Calculated properties

When C44H24N4 in P-1, No. 2 is calculated with r2SCAN+rVV10 shifted to the HSE06 gap, the refractive index n at 38° from [100] (λ = 589 nm) is 1.44, the refractive index (589 nm, nearly ⊥ ab plane) is 2.05 and the refractive index at 589 nm in a direction 41° from the b axis is 3.39. When Ca2(HF)2(AsF6)(HF2)2F in P4322 is calculated with r2SCAN shifted to the HSE06 gap, the ordinary-ray index of refraction at a wavelength of 589 nm is 1.40 and the index of refraction for c-polarized light (589 nm) is 1.42. We ran r2SCAN+rVV10 shifted to the HSE06 gap on Sr4BiTe2Br in I4/mmm and found that its ordinary-ray index of refraction at a wavelength of 589 nm is 2.87 and its index of refraction for c-polarized light (589 nm) is 2.81. Experimentally, UO2(OH)2 (Pbca) has a refractive index of 1.78 (β, at 589 nm, greatest principal value) and a refractive index of 1.735 (β, at 589 nm, least principal value). When beta-UO2(OH)2 is calculated with r2SCAN+rVV10 shifted to the HSE06 gap, the refractive index n_a at 589 nm is 1.80, the index of refraction for b-polarized light (589 nm) is 1.77 and the index of refraction for c-polarized light (589 nm) is 1.95. When KYb2F7 in Cmmm is calculated with r2SCAN shifted to the HSE06 gap, the refractive index n_a at 589 nm is 1.39, the index of refraction for b-polarized light (589 nm) is 1.40 and the index of refraction for c-polarized light (589 nm) is 1.40. We ran r2SCAN shifted to the HSE06 gap on La3AsO6 in Cmc21, No. 36 and found that its refractive index n_a at 589 nm is 2.04, its index of refraction for b-polarized light (589 nm) is 2.04 and its index of refraction for c-polarized light (589 nm) is 1.98. When C12H14CoLiN10O2 in C2/c, No. 15 is calculated with r2SCAN+rVV10 shifted to the HSE06 gap, the index of refraction for b-polarized light (589 nm) is 1.55, the 589 nm refractive index for polarization 55° off the c-axis is 1.67 and the refractive index n at 31° from [100] (λ = 589 nm) is 1.70. When RbFeF4 in Pmmn, No. 59 is calculated with r2SCAN+U shifted to the HSE06 gap, the refractive index n_a at 589 nm is 1.53, the index of refraction for b-polarized light (589 nm) is 1.53 and the index of refraction for c-polarized light (589 nm) is 1.57. We ran r2SCAN+rVV10 shifted to the HSE06 gap on C22H14Br2N2 in Pnc2 and found that its refractive index n_a at 589 nm is 1.95, its index of refraction for b-polarized light (589 nm) is 1.77 and its index of refraction for c-polarized light (589 nm) is 2.00. We ran r2SCAN+rVV10 shifted to the HSE06 gap on Li2Sr2UTe5 in C2/m, No. 12 and found that its 589 nm refractive index for polarization 28° off the c-axis is 2.80, its index of refraction for b-polarized light (589 nm) is 3.08 and its refractive index n at 58° from [100] (λ = 589 nm) is 3.63. When C18H14CuN8O8S2 in P-1, No. 2 is calculated with r2SCAN+rVV10 shifted to the HSE06 gap, the 589 nm refractive index for polarization 28° off the c-axis is 1.68, the refractive index at 589 nm in a direction 39° from the b axis is 1.90 and the refractive index n at 51° from [100] (λ = 589 nm) is 2.07. We ran r2SCAN+rVV10 shifted to the HSE06 gap on C5H4NO3PSn in P21/c, No. 14 and found that its refractive index n at 42° from [100] (λ = 589 nm) is 1.71, its index of refraction for b-polarized light (589 nm) is 1.89 and its 589 nm refractive index for polarization 38° off the c-axis is 1.92. When RbTl2UI6 in R3, No. 146 is calculated with r2SCAN+U shifted to the HSE06 gap, the ordinary-ray index of refraction at a wavelength of 589 nm is 2.06 and the index of refraction for c-polarized light (589 nm) is 2.04. When BiInTe in Pnma, No. 62 is calculated with r2SCAN shifted to the HSE06 gap + spin-orbit coupling, the refractive index n_a at 589 nm is 5.01, the index of refraction for b-polarized light (589 nm) is 3.83 and the index of refraction for c-polarized light (589 nm) is 4.14. When Mg2VSbO6 in R3, No. 146 is calculated with r2SCAN shifted to the HSE06 gap, the ordinary-ray index of refraction at a wavelength of 589 nm is 1.93 and the index of refraction for c-polarized light (589 nm) is 1.92. When Cs6HCl2F3 in C2/m, No. 12 is calculated with r2SCAN+rVV10 shifted to the HSE06 gap, the refractive index n at 49° from [100] (λ = 589 nm) is 1.61, the index of refraction for b-polarized light (589 nm) is 1.61 and the 589 nm refractive index for polarization 34° off the c-axis is 1.62. We ran r2SCAN shifted to the HSE06 gap on PbFCl-type GdOCl and found that its ordinary-ray index of refraction at a wavelength of 589 nm is 2.00 and its index of refraction for c-polarized light (589 nm) is 1.96. Measurements on KB5O6(OH)4·2H2O (Aea2) find a refractive index of 1.436 (santite, at 589 nm, single value given for orthorhombic crystal). When santite (KB5O6(OH)4·2H2O) is calculated with r2SCAN+rVV10 shifted to the HSE06 gap, the refractive index n_a at 589 nm is 1.50, the index of refraction for b-polarized light (589 nm) is 1.46 and the index of refraction for c-polarized light (589 nm) is 1.45. We ran r2SCAN+rVV10 shifted to the HSE06 gap on Ag2TcBr4F2 in P-1, No. 2 and found that its refractive index at 589 nm in a direction 52° from the b axis is 2.14, its 589 nm refractive index for polarization 45° off the c-axis is 2.52 and its refractive index n at 45° from [100] (λ = 589 nm) is 2.54. We ran r2SCAN+rVV10 shifted to the HSE06 gap on SnSb4Se7 in P-3m1 and found that its ordinary-ray index of refraction at a wavelength of 589 nm is 5.45 and its index of refraction for c-polarized light (589 nm) is 6.34. We ran r2SCAN shifted to the HSE06 gap on Li2PbNpSe4 in P2/m, No. 10 and found that its refractive index n at 40° from [100] (λ = 589 nm) is 2.93, its index of refraction for b-polarized light (589 nm) is 3.08 and its 589 nm refractive index for polarization 19° off the c-axis is 3.22. We ran r2SCAN+rVV10 shifted to the HSE06 gap on C9H10ClNO3S in P-1 and found that its refractive index at 589 nm in a direction 20° from the b axis is 1.61, its refractive index n at 40° from [100] (λ = 589 nm) is 1.78 and its 589 nm refractive index for polarization 27° off the c-axis is 1.90. We ran r2SCAN+rVV10 shifted to the HSE06 gap on BaPb2Se3 in Immm, No. 71 and found that its refractive index n_a at 589 nm is 3.74, its index of refraction for b-polarized light (589 nm) is 5.03 and its index of refraction for c-polarized light (589 nm) is 3.71. When Cs2AuBr in P4/mmm, No. 123 is calculated with r2SCAN shifted to the HSE06 gap + spin-orbit coupling, the ordinary-ray index of refraction at a wavelength of 589 nm is 2.29 and the index of refraction for c-polarized light (589 nm) is 2.18. We ran r2SCAN+rVV10 shifted to the HSE06 gap on Ba3GeS5 in I4/mcm, No. 140 and found that its ordinary-ray index of refraction at a wavelength of 589 nm is 2.34 and its index of refraction for c-polarized light (589 nm) is 2.36. When C5H4O3 in P21/c, No. 14 is calculated with r2SCAN+rVV10 shifted to the HSE06 gap, the 589 nm refractive index for polarization 40° off the c-axis is 1.48, the refractive index n at 38° from [100] (λ = 589 nm) is 1.86 and the index of refraction for b-polarized light (589 nm) is 1.88. We ran r2SCAN shifted to the HSE06 gap on LaMgPH2 in P4mm and found that its ordinary-ray index of refraction at a wavelength of 589 nm is 3.55 and its index of refraction for c-polarized light (589 nm) is 2.79. We ran r2SCAN shifted to the HSE06 gap on SrAuScS3 in Pnma, No. 62 and found that its refractive index n_a at 589 nm is 2.95, its index of refraction for b-polarized light (589 nm) is 2.96 and its index of refraction for c-polarized light (589 nm) is 2.99. When MgSnF4 in C2, No. 5 is calculated with r2SCAN+rVV10 shifted to the HSE06 gap, the refractive index at 589 nm nearly parallel to a* is 1.68, the 589 nm refractive index for polarization 6° off the c-axis is 1.74 and the index of refraction for b-polarized light (589 nm) is 1.86. We ran r2SCAN+U+rVV10 shifted to the HSE06 gap on Ag2FeI4 in I-42m, No. 121 and found that its ordinary-ray index of refraction at a wavelength of 589 nm is 2.19 and its index of refraction for c-polarized light (589 nm) is 2.20. We ran r2SCAN+rVV10 shifted to the HSE06 gap on C15H7FO2 in P-1, No. 2 and found that its refractive index n at 21° from [100] (λ = 589 nm) is 1.56, its 589 nm refractive index for polarization 16° off the c-axis is 2.26 and its refractive index at 589 nm in a direction 33° from the b axis is 2.46. We ran r2SCAN+rVV10 shifted to the HSE06 gap on TlAuCl4 in C2/c, No. 15 and found that its 589 nm refractive index for polarization 8° off the c-axis is 2.17, its index of refraction for b-polarized light (589 nm) is 2.25 and its refractive index at 589 nm nearly parallel to a* is 2.39.